| crystal | symmetry | system | functional | remark | result |
|---|---|---|---|---|---|
| PtAu3In2 | C2/m, no. 12 | (100) facet, 19.0 Å thick film | r2SCAN+SOC | - | work function φ 4.50 eV |
| BiBO3 | P21/c, no. 14 | (001) facet, 7.9 Å thick film | sX-LDA | - | ionization potential 6.87 eV |
| Ca6Mg5Al | C2/m, no. 12 | neutral Vac_Ca center (next to 2 Al, 6 Ca and 6 Mg), 24-atom host supercell, chemical potentials taken from the elemental phases | optB88-vdW | doubtful: it includes the strain energy of another functional's geometry | formation enthalpy 1.39 eV |
| GdCuO3 | Pnma, no. 62 | - | MACE-MPA-0 (machine-learned potential) | - | min. optical phonon freq. at Γ (imag. as negative) 73.51 cm-1 |
| RbTlAu2I4 | I222, no. 23 | (010) facet, 8.5 Å thick film | HSE | - | calculated lowest direct bandgap 3.455 eV |
| Pt3Cu2Al10 | C2/m | neutral Al-on-Pt antisite (site 1 of 2), 45-atom cell, from the pure elements | rVV10 | doubtful: it includes the strain energy of another functional's geometry | formation enthalpy 2.79 eV |
| TaRhP | Pnma, no. 62 | (001) facet, 14.3 Å thick film | GGA-PBEsol | - | γ_surf 2.44 J m-2 |
| InMnF3 | Ama2, no. 40 | (100) facet, 8.1 Å thick film | HSE | not the ground state | calculated energy band gap 3.31 eV |
| mullite-type Bi2Fe4O9 | - | Mg_Bi center, 1 in every 4 substituted | r²SCAN | not the ground state | lattice parameter along the a axis 8.084 Å; b 8.242 Å; c lattice constant 6.070 Å; avg. dopant–NN distance (4 neighbors) 2.007 Å; relative variation of the volume per atom -1.731 % |
| MnCu2Zn6 | C2/m, no. 12 | (010) facet, 5.7 Å thick film | r²SCAN | not the ground state | magnetic moment 0.45 μB per atom |
| K2NiF4-type Ca2SiO4 | - | Ru_Ca center, 1 in every 10 substituted | GGA-PBEsol | - | substitution energy 8.76 eV |
| YGa3Al2 | P-3m1, no. 164 | (10-10) facet, 3.9 Å thick film | HSE12 | doubtful: it includes the strain energy of another functional's geometry | γ_surf 1.13 J m-2 |